Ge2S3Se in Cm, I(Se), 25% I by vdW-DF3-opt2 -> theoretical largest energy gap near the Fermi level 0.907 eV, theoretical energy gap between occupied and unoccupied states 0.000 eV
(10-10)-oriented Rb2LiCrI6 surface in P-3m1, 20.5 Å film by HSE06 -> maximum local spin moment 3.285 Bohr magnetons
BaO in P4_2/mnm by r2SCAN -> enthalpy of formation -2.71 eV/atom; vs experimental value: BaO (Fm-3m): formation enthalpy = -2.892 eV/atom (heat of oxidation per mole of metal)
2H-SnS2, neutral V(Sn), 27-atom cell, Sn-rich by rev-vdW-DF2 -> E_f 5.85 eV
Zr2InAl in I-4m2 by PBEsol -> N(E) within ~0.4 eV of EF 0.640 states/eV per atom
Hf3SnS4Se4 in P3m1, Br(S) (site 2 of 4), 1 in 12 by vdW-DF (remark: doubtful: the moment doesn't fit the electron count, so bands are partly filled on this k-mesh) -> net magnetic moment of the simulation cell (spin only) 0.534 Bohr magnetons, maximum local spin moment 0.116 Bohr magnetons
Zr2Pd9Ga in P4/mmm, Ta substituting for Zr, 1 in 4 by PBEsol -> N(E) within ~0.4 eV of EF 0.196 states/eV per atom
Rb2TiSb2 in Ibam by PBEsol (remark: doubtful: the gap is so narrow that the bands may be inverted) -> harmonic mean of the directional hole effective masses 0.438 m₀
SiSe2 in P-4m2 by LDA+SOC -> theoretical minimum direct band gap 0.891 eV
rock-salt NbC in Fm-3m, La(Nb), 1 in 27 by HSE03 -> N(E) within ~0.4 eV of EF 0.308 states/eV per atom
CuIn in C2/m, Hg(In) (next to 6 Cu and 6 In), 1 in 15 by PBEsol -> substitution energy -0.12 eV
Na2CuCl3 in I4/mmm by MACE-MPA-0 (machine-learned potential) -> volume per atom 20.9 A^3/atom
RhTeBr in R3m by rVV10 -> bulk modulus 36 GPa
ZrV2O7 in Pa-3, Hf substituting for V, 1 in 8 by HSE06 -> theoretical largest energy gap near the Fermi level 3.223 eV, theoretical energy gap between occupied and unoccupied states 0.640 eV, net magnetic moment of the simulation cell (spin only) 1 Bohr magnetons, maximum local spin moment 0.293 Bohr magnetons; vs experimental value: undoped ZrV2O7 (Pa-3): optical gap = 2.05 eV (ceramic, 298 K, UV-vis absorption)
Au5Ga2Sn2 in P-1 by PBEsol -> elastic Debye temperature θD 169.6 K
Zr2NbBi in P4/mmm by MACE-MPA-0 (machine-learned potential) -> enthalpy of formation -0.17 eV/atom
Ir7Pt in Fm-3m, neutral Ir vacancy (next to 12 Ir), 32-atom cell, Ir-rich by PET-OMAD-S (machine-learned potential) -> E_f 2.06 eV
(001)-oriented Pd2Al surface in Pnma, 15.6 Å film by HSE06 (remark: doubtful: it includes the strain energy of another functional's geometry) -> surface energy γ 1.73 J m-2
MnAsSe4, sheet by PBEsol -> unit cell dimension a 3.496 Å, lattice constant b 6.233 Å, distance between the outermost atomic planes 2.920 Å
Rh21Ni2Pt in Immm by r2SCAN -> net spin moment 0.26 Bohr magnetons per atom
Nb in Cccm, (001) surface, 14.4 Å film by HSE12s+SOC -> N(E) within ~0.2 eV of EF 1.011 states/eV per atom
(110)-oriented CoCu8 surface in I4/mmm, 10.6 Å film by r2SCAN -> E_vac − EF 4.60 eV
La4AgIn in P4/mmm, (110) surface, 11.1 Å film by r2SCAN -> N(E) within ~0.2 eV of EF 1.148 states/eV per atom
V7Pd in I4/mmm, Au(Pd), 1 in 4 by r2SCAN+rVV10 -> substitution energy 0.34 eV